DFT results

O vacancy with 2 F atoms added near the interface between amorphous Al₂O₃ and monolayer WSe₂, a-Al₂O₃ side of interface 1, d = 1.7 Å | HSE06+D3(BJ) (remark: one site in one model; shallow levels aren't counted) | stable charge across the gap of monolayer WSe2: 0.00 e